Calculations on P6/mmm YbSi2(10-11) on F-43m ZnS(110) with r2SCAN+rVV10 yield a shortest distance across of 2.47 Å and an interface dipole of -0.799 eV.
With r2SCAN+rVV10, we obtain for silica(001) (I-42d) covered by sodium chloride (100) a shortest distance across of 2.08 Å.
Calculations on tin dioxide (110) covered by titanium disilicide (111) (Fddd) with r2SCAN+rVV10 yield a shortest distance across of 1.72 Å and an interface dipole of -1.43 eV.
Calculations on Pm-3m RuAl(110) on I41/amd TiO2(101) with r2SCAN+rVV10 yield a shortest distance across of 1.84 Å and an interface dipole of -0.358 eV.
With r2SCAN+rVV10, we obtain for silicon(100) covered by InSbS3(001) a shortest distance across of 2.12 Å and an interface dipole of -0.0578 eV.
With r2SCAN+rVV10, we obtain for aluminum nitride (10-10) covered by AlB2-type yttrium disilicide (10-11), coincidence cell 2 a shortest distance across of 1.80 Å and an interface dipole of 0.382 eV.
With r2SCAN+rVV10, we obtain for barium sulfide (100) covered by TmIn3(100) a shortest distance across of 2.75 Å and an interface dipole of 1.52 eV.
Calculations on cubic gallium nitride (110) covered by iridium oxide (100) with r2SCAN+rVV10 yield a shortest distance across of 1.85 Å and an interface dipole of 1.01 eV.
Calculations on cubic carbon(111) covered by copper(111), coincidence cell 3 with r2SCAN+rVV10 yield a shortest distance across of 2.03 Å.
Calculations on gallium fluoride (0001) covered by antimony(01-15) with r2SCAN+rVV10 yield a shortest distance across of 2.58 Å and an interface dipole of -3.47 eV.
Calculations on Pm-3m YMg(100) on Cmcm SnSe(010) with r2SCAN+rVV10 yield a shortest distance across of 2.76 Å and an interface dipole of -0.831 eV.
Calculations on tungsten trioxide (001) covered by HfRu(100) with r2SCAN+rVV10 yield a shortest distance across of 1.97 Å and an interface dipole of -1.94 eV.
Calculations on cubic zinc sulfide (110) covered by thulium(10-10), coincidence cell 2 with r2SCAN+rVV10 yield a shortest distance across of 2.54 Å and an interface dipole of -0.946 eV.
With r2SCAN+rVV10, we obtain for sodium telluride (111) covered by copper(111) a shortest distance across of 2.55 Å and an interface dipole of 2.74 eV.
With r2SCAN+rVV10, we obtain for P21/m MoTe2(001) on Fm-3m K2Se(111) a shortest distance across of 3.40 Å and an interface dipole of 1.43 eV.
Calculations on Pnnm NiSb2(101) on F-43m AlSb(110) with r2SCAN+rVV10 yield a shortest distance across of 2.40 Å and an interface dipole of 0.181 eV.